DFT results

hydroxylated m-HfO2(-111) slab with 2.3 singly coordinated and 2.3 bridge-bonded OH groups per nm² of surface, surface Hf atom (bonded to 6 O, and to Br of the adsorbate; 1.9 Å below the adsorbate-free surface's top heavy atom) beside intact adsorbed Br2, adsorption density 0.76 nm⁻²; HSE06 ΔSCF on r²SCAN+rVV10 geometries (remark: its lab check passed, but had no case like this; less sure for a transition metal in a compound); XPS chemical shift of Hf 4f7/2 from the substrate component: 0.19 eV